DFT results

compound; space group; system; method; remark; result
ZrAgAl; Cmcm; (110) surface, 9.1 Å film; rev-vdW-DF2; -; density of states within about 0.2 eV of the Fermi level 0.811 states/eV per atom
Sr₂Pd₄GeAs₃; #115; neutral As vacancy (V_As) (4-fold site), 30-atom supercell, referenced to the pure elements; r²SCAN+SOC; doubtful: it includes the strain energy of another functional's geometry; formation energy 1.3 eV
CdZr3; Fmmm; -; OFR2; -; density of states within about 0.4 eV of the Fermi level 0.958 states/eV per atom
CuPd₇Ag₁₀; #1; widely separated impurity pair; HSE06; -; density of states within about 0.4 eV of the Fermi level 0.228 states/eV per atom